crystal, symmetry, case, theory, remark, result
Ca4AsP11, P1, -, DFT-r2SCAN, -, atomic volume 22.4 Å³ per atom
InGa2AlP4, Amm2, -, DFT-PBEsol, without LO-TO splitting, highest phonon wavenumber at q = 0 (without LO–TO splitting) 413 cm-1
BaMgAuAg, R3m, -, DFT-PBEsol, -, enthalpy of formation -0.45 eV/atom
BaPb3O4, I4mm, +1.5% uniaxial strain along [100], r2SCAN+rVV10, -, strain energy per atom 1.151 meV/atom; uniaxial tensile stress (negative in compression) 1.239 GPa
ZnNi2AuN, P4/mmm, lattice fixed to that of MgNi2AuN, DFT (LDA), -, magnetization M 0.00 μ_B/atom
TlPF4, C2, -, DFT-r2SCAN, -, atomic volume 18.1 Å³ per atom
WNi2Al, P63/mmc, -, DFT-r2SCAN, -, enthalpy of formation -0.15 eV/atom
TaSi2C3, P63mc, -, DFT-PBEsol, -, average DOS within approximately ±0.4 eV of the Fermi level 0.286 states/eV per atom; VRH shear modulus G 107.9 GPa; Young's modulus E in the Hill approximation 277.1 GPa; second-order elastic constant C11 411.4 GPa; second-order elastic constant C12 118.4 GPa; second-order elastic constant C13 100.0 GPa
AlB2-type ScB2, -, -, TM, -, average DOS within approximately ±0.4 eV of the Fermi level 0.287 states/eV per atom
Cu2HgGeTe2SSe, Cm, -, DFT-r2SCAN, without LO-TO splitting, highest phonon wavenumber at q = 0 (without LO–TO splitting) 317 cm-1
YCuSe2, P2/m, -, PET-OMat-S (machine-learned potential), without LO-TO splitting, highest phonon wavenumber at q = 0 (without LO–TO splitting) 209 cm-1
HfAuIn, F-43m, -, DFT-PBEsol, -, enthalpy of formation -0.44 eV/atom
Sc2CS, R3m, +2% (0001) biaxial strain, DFT-r2SCAN, -, relative change in the (0001) interplanar spacing -0.705 %
β-Co2As2O7, C2/m, at 10 GPa, HISS, -, calculated VBM–CBM gap 5.27 eV
La2O, P63mc, -, DFT-PBEsol, -, enthalpy of formation -1.76 eV/atom
alpha-Ti, P63/mmc, -1% uniaxial strain along [0001], spline MEAM (force field), -, strain energy per atom 0.797 meV/atom; uniaxial tensile stress (negative in compression) -1.378 GPa